DFT results

At the GGA-PBE level, Ba₂PdO₃ (Immm, #71) (remark: doubtful) shows a DOS near EF (about ±0.2 eV) of 0.157 states/eV per atom. At the GGA-PBE level, the Cu(110) surface (Fm-3m, #225) (film thickness 5.1 Å) shows a DOS near EF (about ±0.2 eV) of 0.341 states/eV per atom. According to PW91, a (010) film of TiSi (approximately 13 Å thick, with Ta on the outermost Ti sites) has a DOS near EF (about ±0.2 eV) of 0.683 states/eV per atom. At the r2SCAN+rVV10 level, the AuCu3-type YIn₃(111) surface (Pm-3m, #221) (film thickness 10.5 Å) (remark: doubtful) shows a DOS near EF (about ±0.2 eV) of 0.431 states/eV per atom. According to LDA, ZrTiGe2Si2 (C2) has a DOS near EF (about ±0.2 eV) of 0.355 states/eV per atom. According to GGA-PBEsol, Ti₂CrN₃ (P-3m1, #164) has a DOS near EF (about ±0.2 eV) of 0.484 states/eV per atom, a spin polarisation near the Fermi level of 15.36 % and a maximum local spin moment of 1.787 μB. According to r²SCAN, a sheet of B₂CTe (P3m1, #156) (1 monolayer) (remark: doubtful: differences from other cells or methods may come from unequal k-meshes, smearings or other settings) has a DOS near EF (about ±0.2 eV) of 0.239 states/eV per atom. At the LDA level, CoNiSi2 (Pmn21) shows a DOS near EF (about ±0.2 eV) of 0.317 states/eV per atom. According to GGA-PBE, the CaFe₂P₂(101) surface (I4/mmm, #139) (film thickness 3.6 Å) (remark: doubtful) has a DOS near EF (about ±0.2 eV) of 1.116 states/eV per atom. At the PBE+D3(BJ) level, a sheet of NbWSe4 (Cm) (1 layer) shows a DOS near EF (about ±0.2 eV) of 0.595 states/eV per atom. According to GGA-PBE, the (11-20) surface of TiRh (P-6m2) (10.0 Å film) has a DOS near EF (about ±0.2 eV) of 1.279 states/eV per atom. At the RPBE level, In (R-3m, #166) shows a DOS near EF (about ±0.2 eV) of 0.420 states/eV per atom and a Fermi velocity averaged over the Fermi surface of 14.67 10⁵ m/s. According to GGA-PBE, the In₆Al(100) surface (C2/m, #12) (film thickness 17.5 Å) has a DOS near EF (about ±0.2 eV) of 0.494 states/eV per atom. According to GGA-PBEsol, the LaIrSi₃(100) surface (I4mm, #107) (film thickness 4.3 Å) has a DOS near EF (about ±0.2 eV) of 0.663 states/eV per atom. At the LDA level, the (100) surface of HfVSi (P4/nmm) (5.4 Å film) shows a DOS near EF (about ±0.2 eV) of 1.057 states/eV per atom. According to LDA, the AgCuNiSn(110) surface (F-43m, #216) (film thickness 4.4 Å) has a DOS near EF (about ±0.2 eV) of 0.632 states/eV per atom. According to GGA-PBEsol, NiIn₂ (I4/mcm, #140) (remark: doubtful) has a DOS near EF (about ±0.2 eV) of 0.438 states/eV per atom. At the PW91 level, Cd (Fm-3m) shows a DOS near EF (about ±0.2 eV) of 0.348 states/eV per atom and a Fermi velocity averaged over the Fermi surface of 15.04 10⁵ m/s. At the r²SCAN level, the LiAuSn₂(10-10) surface (P-3m1, #164) (film thickness 3.8 Å) shows a DOS near EF (about ±0.2 eV) of 0.447 states/eV per atom. According to GGA-PBEsol, a (111) film of ordered Mg₀.₇₅Cd₀.₂₅ (approximately 8 Å thick, with Ag on the outermost Cd sites) (remark: doubtful) has a DOS near EF (about ±0.2 eV) of 0.569 states/eV per atom. At the GGA-PBEsol level, the TaTiRu₂(110) surface (P4/mmm, #123) (film thickness 8.8 Å) shows a DOS near EF (about ±0.2 eV) of 0.727 states/eV per atom. At the r²SCAN level, the PtCo₂Si₆(001) surface (Immm, #71) (film thickness 11.5 Å) shows a DOS near EF (about ±0.2 eV) of 0.406 states/eV per atom. At the GGA-PBEsol level, the (10-10) surface of TiCoSi (P-62m) (10.3 Å film) shows a DOS near EF (about ±0.2 eV) of 0.903 states/eV per atom, a spin polarisation near the Fermi level of -13.64 % and a maximum local spin moment of 0.708 μB. At the WC level, the Ba₂N(11-20) surface (R-3m, #166) (film thickness 9.9 Å) shows a DOS near EF (about ±0.2 eV) of 0.456 states/eV per atom. According to SCAN, a sheet of NbSe₂ (P6₃/mmc, #194) (layer count 3) has a DOS near EF (about ±0.2 eV) of 0.832 states/eV per atom. At the GGA-PBEsol level, the PdNiGe(100) surface (P4/nmm, #129) (film thickness 3.6 Å) (remark: doubtful) shows a DOS near EF (about ±0.2 eV) of 0.391 states/eV per atom. According to GGA-PBEsol, FeSb₂ (Pnnm, #58) (remark: doubtful) has a DOS near EF (about ±0.2 eV) of 0.494 states/eV per atom. At the GGA-PBEsol level, the (001) surface of CrB-type ScSi (Cmcm) (9.1 Å film) shows a DOS near EF (about ±0.2 eV) of 0.524 states/eV per atom. According to RPBE, the Mn₂Fe₂Co(100) surface (C2/m, #12) (film thickness 11.5 Å) has a DOS near EF (about ±0.2 eV) of 1.138 states/eV per atom, a spin polarisation near the Fermi level of 22.73 % and a maximum local spin moment of 3.346 μB. At the r2SCAN+rVV10 level, the C1b MnPtSb(110) surface (film thickness 8.8 Å) shows a DOS near EF (about ±0.2 eV) of 0.417 states/eV per atom, a spin polarisation near the Fermi level of 19.72 % and a maximum local spin moment of 4.212 μB. At the GGA-PBEsol level, the rutile VO₂(100) surface (film thickness 11.3 Å) shows a DOS near EF (about ±0.2 eV) of 0.471 states/eV per atom, a spin polarisation near the Fermi level of 80.87 % and a maximum local spin moment of 1.265 μB. According to revPBE+D3(BJ), the Ag₂Cu₃Al₅(010) surface (C2/m, #12) (film thickness 8.3 Å) has a DOS near EF (about ±0.2 eV) of 0.385 states/eV per atom.